According to MACE-MPA-0 (machine-learned potential), NbPtCu4 in F-43m (-1.6% biaxial strain in the (110) plane) (remark: without LO-TO splitting) has a top optical phonon of 340 cm⁻¹.
At the PBEsol+D3(BJ) level, Al2Cd2Se5 in P-3m1 shows a mean electron mass of 0.13 electron masses.
According to SevenNet-0+D3(BJ) (machine-learned potential), HgBe3S3Se in P3m1 has an elastic constant C44 of 22.44 GPa, a Poisson's ratio (Hill average) of 0.310, a longitudinal speed of sound in a polycrystal of 4.674 km/s, a transverse speed of sound in a polycrystal of 2.451 km/s and an elastic Debye temperature of 316.5 K.
According to r²SCAN, Ba2SrMgS4 in P2/m has a hole mass (harmonic mean over directions) of 0.586 m_e.
According to PET-OMat-S (machine-learned potential), AlPt5 in P-62m (constrained to the Pt5In lattice) (remark: without LO-TO splitting) has a top optical phonon of 146 cm⁻¹.
According to r2SCAN+D4, Ga2STe2 in Imm2 (under 6 GPa pressure) has a volume of 24.7 Å³ per atom.
At the GGA-PBEsol level, ZnIr2Zr in P4/mmm shows an elastic constant C13 of 191.8 GPa, an elastic constant C33 of 309.5 GPa, an elastic constant C44 of 98.68 GPa, a Poisson's ratio (Hill average) of 0.331, a longitudinal speed of sound in a polycrystal of 4.805 km/s and a transverse speed of sound in a polycrystal of 2.417 km/s.
At the mBEEF level, Hf3MoIr2 in Cmmm shows a density of states within about 0.2 eV of the Fermi level of 0.389 states/eV per atom.